First-principles data

| Compound | Symmetry | System | Functional | Remark | Result |
|---|---|---|---|---|---|
| (11$\bar{2}$0)-oriented Zr$_{3}$VIn$_{2}$C$_{2}$ surface | P3m1 | 8.1 Å thick | r²SCAN | - | E$_{vac}$ − E$_{F}$ 3.24 eV |
| MgMn2F6 | R-3 | (0001) surface, 5.1 Å film | r2SCAN+rVV10 | - | maximum atom-resolved spin moment 4.425 μB |
| (10$\bar{1}$0)-oriented Mg$_{3}$RhPt$_{2}$In$_{3}$ surface | P$\bar{6}$2m | 6.7 Å thick | HSE12 | - | theoretical energy band gap 0.00 eV |
| Sr2FeCoN4 | Cmc21 | - | optPBE-vdW | - | mean atomic volume 14.2 Å³/atom |
| La2Cu2O5 | Pbam | (010) surface, 20.8 Å film | r2SCAN+D3(BJ) | - | E$_{vac}$ − E$_{F}$ 4.05 eV |
| Ba$_{2}$Sr$_{2}$Pd | P4/mmm | neutral N interstitial, supercell size: 30 atoms | PBEsol | - | D(E) averaged from about 0.4 eV below to about 0.4 eV above E$_{F}$ 0.789 states/eV per atom |
| Zr5Co2Ga | I4/mcm | Cd substituting for Ga, 1 in 4 | HSE06 | doubtful: it includes the strain energy of another functional's geometry | substitution energy 1.45 eV |
| Pt$_{3}$In$_{2}$ | P6$_{3}$/mmc | Ge replacing Pt, 1 out of 24 | r²SCAN | - | substitution energy 1.37 eV |
| WSTe | R3m | sheet, 4 layers | rVV10 | - | cleavage energy E$_{cl}$ 0.47 J m-2 |
| NiCu7Zn4 | P-1 | neutral Cu vacancy (next to 6 Cu and 6 Zn), 24-atom cell, from the pure elements | PET-OMat-S (machine-learned potential) | - | E$_{form}$ 0.73 eV |
| MnNi2Zn | P4/mmm | - | PBEsol | doubtful: it relaxed to a cell whose proportions differ from the given one's by over 8% | D(E) averaged from about 0.4 eV below to about 0.4 eV above E$_{F}$ 0.487 states/eV per atom; spin polarization near the Fermi level -12.48 %; maximum atom-resolved spin moment 3.434 μB |
| RbLiHgF$_{6}$ | P312 | neutral Li interstitial, relative to the pure elements, supercell of 27 atoms | r²SCAN | - | E$_{form}$ -6.52 eV |